Computed values

According to transition-state theory on rev-vdW-DF2//r²SCAN+rVV10, the reaction RuCpEt(CO)2 → Ru(C5H5)Et(CO)* + CO (RuCpEt(CO)2 = dicarbonyl(cyclopentadienyl)(ethyl)ruthenium) on methylated amorphous SiO<sub>2</sub> as a model for SiOCH, with 2.8 Si–CH<sub>3</sub> nm⁻² and 1.4 OH nm⁻² (1.45 nm² cell, gas at 10 Pa) (remark: this method missed its lab check on sticking probabilities; one patch of a glass that a learned potential made; the slab may have a lower form; with estimated vibrations) has a log₁₀ of the net reaction rate per surface site (s⁻¹) at 150 °C, side reactions ignored of -18.9, a log₁₀ of the net reaction rate per surface site (s⁻¹) at 250 °C, side reactions ignored of -15.4, a log₁₀ of the net reaction rate per surface site (s⁻¹) at 350 °C, side reactions ignored of -13.1 and a log₁₀ of the net reaction rate per surface site (s⁻¹) at 450 °C, side reactions ignored of -11.5.